First-principles data

A-type lanthanum oxide, lanthanum–oxygen divacancy, lowest-energy structure taken separately for each charge; HSE06 (remark: the supercell may bias an open shell's anisotropy; not checked against measurements); sensitivity of the defect formation energy to biaxial tensile strain in the (001) plane, charge state -2, electron chemical potential at the VBM: -101 meV/%; strain derivative of the defect formation energy for uniaxial stress along [100] (tensile strain positive), charge state -2, EF at the VBM, minimum over defect orientations: -24 meV/%; maximum strain derivative of the defect formation energy over orientations, uniaxial tension along [100], charge state -2, Fermi level at the VBM: -4 meV/%
rock-salt magnesium oxide, complex formed by a lithium atom occupying a magnesium lattice site and a magnesium vacancy defect, lowest-energy structure taken separately for each charge; DD-r2SCAN (remark: the supercell may bias an open shell's anisotropy; not checked against measurements); biaxial strain coefficient of the defect formation energy ((001) plane, tensile positive), lowest value over all orientations, charge state 0: -103 meV/%; max. slope of formation energy vs. (001) biaxial tensile strain across orientational variants of the defect, charge 0: 8 meV/%; dE_f/dε for uniaxial stress ∥ [110] (ε > 0 in tension, q = 0, min. over orientations): -48 meV/%; highest slope of formation energy vs. tensile strain among defect orientations, uniaxial stress along [110], charge 0: 50 meV/%
sinoite (disilicon dinitride oxide), complex formed by antisite oxygen on the nitrogen sublattice and a silicon vacancy defect, lowest-energy structure taken separately for each charge; r²SCAN (remark: the supercell may bias an open shell's anisotropy; not checked against measurements); formation energy sensitivity to equibiaxial tensile strain in the (001) plane for the defect with charge 0, ∂E_form/∂ε: 74 meV/%; strain coefficient of the formation energy for uniaxial stress along [100], tension positive, charge state q = 0: 40 meV/%
alpha-quartz silica, boron atom occupying a silicon lattice site, lowest-energy structure taken separately for each charge; DD-r2SCAN (remark: the supercell may bias an open shell's anisotropy; not checked against measurements); formation energy sensitivity to equibiaxial tensile strain in the (001) plane for the defect with charge 0, ∂E_form/∂ε: 25 meV/%; dE_f/dε for uniaxial stress ∥ [100] (ε > 0 in tension, q = 0, min. over orientations): -6 meV/%; highest slope of formation energy vs. tensile strain among defect orientations, uniaxial stress along [100], charge 0: 41 meV/%
monoclinic gallium oxide, chromium atom occupying a gallium lattice site, lowest-energy structure taken separately for each charge; HSE06 (remark: the supercell may bias an open shell's anisotropy; not checked against measurements); sensitivity of the defect formation energy to biaxial tensile strain in the (001) plane, charge state +2, electron chemical potential at the VBM: -15 meV/%; dE^f/dε under [100] uniaxial tension, charge state +2, EF = EV: -4 meV/%
alpha-alumina, interstitial ruthenium, lowest-energy structure taken separately for each charge; r²SCAN (remark: the supercell may bias an open shell's anisotropy; not checked against measurements); sensitivity of the defect formation energy to biaxial tensile strain in the (001) plane, charge state +3, electron chemical potential at the VBM: -32 meV/%; dE^f/dε under [100] uniaxial tension, charge state +3, EF = EV: -11 meV/%
monoclinic zirconia (P21/c), complex formed by a nitrogen atom occupying an oxygen lattice site and an oxygen vacancy defect, lowest-energy structure taken separately for each charge; HSE06 (remark: the supercell may bias an open shell's anisotropy; not checked against measurements); formation energy sensitivity to equibiaxial tensile strain in the (001) plane for the defect with charge 0, ∂E_form/∂ε: -1 meV/%; strain coefficient of the formation energy for uniaxial stress along [100], tension positive, charge state q = 0: -8 meV/%
bixbyite indium oxide, complex formed by a nitrogen atom occupying an oxygen lattice site and a nitrogen atom occupying an oxygen lattice site, lowest-energy structure taken separately for each charge; r²SCAN (remark: the supercell may bias an open shell's anisotropy; not checked against measurements); lower bound over defect orientations of the formation energy change per unit tensile biaxial strain in the (001) plane, charge +1, Fermi level at VBM: -110 meV/%; upper bound over defect orientations of the formation energy change per unit tensile biaxial strain in the (001) plane, charge +1, Fermi level at VBM: 50 meV/%; strain derivative of the defect formation energy for uniaxial stress along [110] (tensile strain positive), charge state +1, EF at the VBM, minimum over defect orientations: -37 meV/%; maximum strain derivative of the defect formation energy over orientations, uniaxial tension along [110], charge state +1, Fermi level at the VBM: 59 meV/%
rutile SnO2 (P42/mnm), vacancy of O next to a vacancy of Sn, in its lowest form at each charge; r²SCAN (remark: the supercell may bias an open shell's anisotropy; not checked against measurements); sensitivity of the defect formation energy to biaxial tensile strain in the (001) plane, charge state -1, electron chemical potential at the VBM: -152 meV/%; strain derivative of the defect formation energy for uniaxial stress along [100] (tensile strain positive), charge state -1, EF at the VBM, minimum over defect orientations: -43 meV/%; maximum strain derivative of the defect formation energy over orientations, uniaxial tension along [100], charge state -1, Fermi level at the VBM: -18 meV/%
β-silicon nitride, zirconium atom occupying a silicon lattice site, lowest-energy structure taken separately for each charge; HSE06 (remark: the supercell may bias an open shell's anisotropy; not checked against measurements); sensitivity of the defect formation energy to biaxial tensile strain in the (001) plane, charge state -1, electron chemical potential at the VBM: -277 meV/%; strain derivative of the defect formation energy for uniaxial stress along [100] (tensile strain positive), charge state -1, EF at the VBM, minimum over defect orientations: -165 meV/%; maximum strain derivative of the defect formation energy over orientations, uniaxial tension along [100], charge state -1, Fermi level at the VBM: -30 meV/%
polar orthorhombic hafnium oxide (Pca21), silicon atom occupying a hafnium lattice site, lowest-energy structure taken separately for each charge; r²SCAN (remark: the supercell may bias an open shell's anisotropy; not checked against measurements); sensitivity of the defect formation energy to biaxial tensile strain in the (001) plane, charge state -1, electron chemical potential at the VBM: -64 meV/%; dE^f/dε under [100] uniaxial tension, charge state -1, EF = EV: -1 meV/%
IGZO (P2/m), complex formed by an indium vacancy defect and interstitial hydrogen, ordered cation arrangement, most stable geometry at each charge q; HSEsol (remark: the supercell may bias an open shell's anisotropy; not checked against measurements); sensitivity of the defect formation energy to biaxial tensile strain in the (001) plane, charge state -1, electron chemical potential at the VBM: 0 meV/%; dE^f/dε under [100] uniaxial tension, charge state -1, EF = EV: 27 meV/%
ordered Hf0.5Zr0.5O2 (Pc), cobalt atom occupying a hafnium lattice site, atomically ordered alloy, global-minimum geometry for each charge state q; DD-r2SCAN (remark: the supercell may bias an open shell's anisotropy; not checked against measurements); sensitivity of the defect formation energy to biaxial tensile strain in the (001) plane, charge state -1, electron chemical potential at the VBM: 38 meV/%; dE^f/dε under [100] uniaxial tension, charge state -1, EF = EV: 6 meV/%
zincite (zinc oxide), tin atom occupying a zinc lattice site, lowest-energy structure taken separately for each charge; HSE06 (remark: unreliable, as a carrier is only weakly bound; not checked against measurements); sensitivity of the defect formation energy to biaxial tensile strain in the (001) plane, charge state +1, electron chemical potential at the VBM: -145 meV/%; dE^f/dε under [100] uniaxial tension, charge state +1, EF = EV: -41 meV/%
anatase titanium dioxide (I41/amd), iron atom occupying a titanium lattice site, lowest-energy structure taken separately for each charge; HSE06 (remark: the supercell may bias an open shell's anisotropy; not checked against measurements); formation energy sensitivity to equibiaxial tensile strain in the (001) plane for the defect with charge 0, ∂E_form/∂ε: -61 meV/%; strain coefficient of the formation energy for uniaxial stress along [100], tension positive, charge state q = 0: -24 meV/%
cubic calcium fluoride, lanthanum atom occupying a calcium lattice site, lowest-energy structure taken separately for each charge; HSE06 (remark: the supercell may bias an open shell's anisotropy; not checked against measurements); biaxial strain coefficient of the defect formation energy ((001) plane, tensile positive), lowest value over all orientations, charge state 0: -127 meV/%; max. slope of formation energy vs. (001) biaxial tensile strain across orientational variants of the defect, charge 0: -86 meV/%; dE_f/dε for uniaxial stress ∥ [110] (ε > 0 in tension, q = 0, min. over orientations): -33 meV/%; highest slope of formation energy vs. tensile strain among defect orientations, uniaxial stress along [110], charge 0: -22 meV/%
zircon-type ZrSiO4, yttrium atom occupying a zirconium lattice site, lowest-energy structure taken separately for each charge; HSE06 (remark: the supercell may bias an open shell's anisotropy; not checked against measurements); formation energy sensitivity to equibiaxial tensile strain in the (001) plane for the defect with charge 0, ∂E_form/∂ε: -139 meV/%; dE_f/dε for uniaxial stress ∥ [100] (ε > 0 in tension, q = 0, min. over orientations): -72 meV/%; highest slope of formation energy vs. tensile strain among defect orientations, uniaxial stress along [100], charge 0: -61 meV/%
cuprite (cuprous oxide), zinc atom occupying a copper lattice site, lowest-energy structure taken separately for each charge; HSE06 (remark: the supercell may bias an open shell's anisotropy; not checked against measurements); biaxial strain coefficient of the defect formation energy ((001) plane, tensile positive), lowest value over all orientations, charge state 0: -20 meV/%; max. slope of formation energy vs. (001) biaxial tensile strain across orientational variants of the defect, charge 0: 3 meV/%; dE_f/dε for uniaxial stress ∥ [110] (ε > 0 in tension, q = 0, min. over orientations): -11 meV/%; highest slope of formation energy vs. tensile strain among defect orientations, uniaxial stress along [110], charge 0: 5 meV/%